Ba₂MgSr₈ (C2/m, monoclinic) was studied in DFT-PBEsol, where its volume equals 49 Å³/atom.

Se₄TeZr (P2/m, monoclinic) was studied in DFT (LDA) (remark: doubtful), where its electron effective mass m* equals 0.19 m_0.

Within vdW-DF-cx, a neutral F interstitial in Cs2IrFCl5 (I4mm) (36-atom cell) is found to have a N(E) within ~0.4 eV of EF of 0.606 states/eV per atom, a spin polarization ratio near the Fermi energy of -27.01 %, a net spin magnetisation per cell of 2.983 Bohr magnetons and a maximum spin magnetic moment on a single atom of 0.645 Bohr magnetons.

Within HISS+SOC, a (110)-oriented Cl₆Cs₂KRh surface (Fm-3m, cubic) (slab thickness = 11.2 Å) is found to have an electron affinity (EA) of 3.4 eV.

An Al substitutional on Rh (AlRh) in Mn₃NRh (P-4m2, tetragonal) (1-in-8 replacement) was studied in DFT-r2SCAN, where its a equals 3.948 angstrom, its length of lattice vector c equals 3.893 angstrom, its average bond length at the dopant site (12 nearest neighbors) equals 2.816 angstrom and its relative change in volume per atom equals 0.330 %.

GdMnO₃ (Pnma, orthorhombic) was studied in DFT-r2SCAN (remark: not the ground state), where its net spin moment equals 2.2 μB per atom.

Pd3PtNi4Ge2Ti2 (I4mm) was studied in DFT-r2SCAN (remark: doubtful: the cell and its end members may not have kept one structure), where its energy of mixing ΔE_mix (reference states: Pd₂Ni₂GeTi and Pt₂Ni₂GeTi, both in space group P4mm) equals -23.11 meV per atom.

Within DFT-r2SCAN, a neutral interstitial O atom (Oᵢ) in CuRhV₆ (Pm-3, cubic) (32-site supercell) is found to have a N(E) within ~0.4 eV of EF of 0.971 states/eV per atom.

Within DFT-HSE06, a (010)-oriented AgAuK₂O₄ surface (Amm2, orthorhombic) (slab thickness = 4.3 Å) is found to have a VBM depth below vacuum of 4.6 eV.

Ag₂In₂STe₃ (C2, monoclinic) was studied in DFT-r2SCAN, where its calculated density equals 5.687 g/cm^3, its mean nearest-neighbor separation equals 2.632 angstrom, its a equals 13.85 angstrom, its length of lattice vector b equals 6.393 angstrom, its length of lattice vector c equals 6.320 angstrom and its β angle of the conventional unit cell equals 116.1 deg.

Within GW (G0W0 from r²SCAN), F substituting for O in Cs2IrOCl5 (Cmcm) (1 in 4) is found to have a theoretical ε(lowest unoccupied) − ε(highest occupied) of 2.286 eV.

Within rev-vdW-DF2, the (0001) surface of SrCa8Pd6 (R-3) (12.0 Å film) is found to have a N(E) within ~0.2 eV of EF of 0.461 states/eV per atom.

Within DFT (LDA), a Ge substitutional on Bi (GeBi) in BiLaRb₂Se₄ (P2/m, monoclinic) (1-in-4 replacement) (remark: doubtful: the moment doesn't fit the electron count, so bands are partly filled on this k-mesh) is found to have a theoretical largest spacing between adjacent energy levels near the Fermi level of 1.196 eV and a theoretical ε(lowest unoccupied) − ε(highest occupied) of 0.000 eV.

A slab cut parallel to the (110) plane of Pd₂Sc₃Zn (roughly 9 Å in thickness, outermost Pd sites occupied by Cu) was studied in DFT-PBEsol, where its mean nearest-neighbor separation equals 2.691 angstrom, its vertical height h between the lowest and highest atoms equals 7.047 angstrom and its nearest-neighbor distance between a substituted site and the rest of the film equals 2.641 angstrom.

C₄CaCdN₄S₄ (C2, monoclinic) was studied in DFT-PBEsol, where its volume equals 19 Å³/atom.

Within r²SCAN+SOC, a (100)-oriented Ga₂Mg₄Sr surface (Cmmm, orthorhombic) (slab thickness = 4.5 Å) (remark: doubtful: it includes the strain energy of another functional's geometry) is found to have a surface energy γ of 0.8 J/m^2.

Within BEEF-vdW, a (010)-oriented CaHfLa₂O₆ surface (P2₁/c, monoclinic) (slab thickness = 11.9 Å) is found to have a theoretical Eg (direct) of 3.100 eV.

Within DFT (LDA), a neutral interstitial H atom (Hᵢ) in HgPb₃Sn₂Te₆ (Pm, monoclinic) (24-atom supercell, referenced to the pure elements) is found to have a defect formation energy of 1.0 eV.

Within DFT (LDA), a Zr substitutional on Mo (ZrMo) in alpha-B₂Mo (P6/mmm, hexagonal) (1-in-18 replacement) is found to have a N(E) within ~0.4 eV of EF of 0.479 states/eV per atom.

Within DFT-PBEsol, a (110)-oriented GaRu₄Ti₅ surface (P4/mmm, tetragonal) (slab thickness = 6.5 Å) is found to have a vacuum work function of 4.6 eV.

Within DFT-HSE06, a (001)-oriented MoO₆Si₂ surface (C2/c, monoclinic) (slab thickness = 7.3 Å) is found to have a theoretical Eg (direct) of 1.084 eV.

An In substitutional on Ge (InGe) in Ge₂Pt₃Si₂ (P-1, triclinic) (1-in-10 replacement) was studied in DFT-r2SCAN, where its substitution energy equals 0.2 eV.

Within BEEF-vdW, the (100) surface of LaGaAl3 (I4mm) (4.3 Å film) is found to have a vacuum work function of 4.2 eV.

a (100)-oriented AlGe₂LaTi surface (I-4m2, tetragonal) (slab thickness = 8.1 Å) was studied in r²SCAN+SOC, where its N(E) within ~0.2 eV of EF equals 0.732 states/eV per atom.

Within r²SCAN+SOC, the (100) surface of BaPt2Al2 (P4/nmm) (4.4 Å film) is found to have a vacuum work function of 3.0 eV.

Within mBEEF, a (001)-oriented Hf₂Sn surface (I4/mmm, tetragonal) (slab thickness = 4.8 Å) is found to have a theoretical band-gap energy of 0.0 eV.

Within DFT-HSE06, the neutral Fe vacancy (VFe) (8-fold site) in Fe₈Ga (I4/mmm, tetragonal) (27-atom cell, Ga-rich growth conditions) (remark: doubtful: it includes the strain energy of another functional's geometry) is found to have a defect formation energy of 1.6 eV.

A N substitutional on S (N(S)) (4-fold site) in Ag₂S₆TeV₃ (P-62m, hexagonal) (5.56% N substitution) was studied in DFT-r2SCAN, where its a equals 5.503 angstrom, its length of lattice vector c equals 8.066 angstrom and its relative change in volume per atom equals -0.706 %.

Within HISS, a (010)-oriented Al₈CuRh₂ surface (C2/m, monoclinic) (slab thickness = 6.8 Å) is found to have a vacuum work function of 4.4 eV.

A Cd substitutional on Zn (CdZn) (site 3 of 3) in SnTi₂Zn₅ (Pbam, orthorhombic) (1-in-20 replacement) was studied in DFT-r2SCAN, where its N(E) within ~0.4 eV of EF equals 0.407 states/eV per atom.

Within DFT-PBEsol, a (100)-oriented BLaS₃ surface (P2₁/m, monoclinic) (slab thickness = 15.1 Å) is found to have a surface energy γ of 0.3 J/m^2.

Within DFT-HSE06, a (110)-oriented Co₈Ta surface (I4/mmm, tetragonal) (slab thickness = 10.6 Å) is found to have a vacuum work function of 4.3 eV.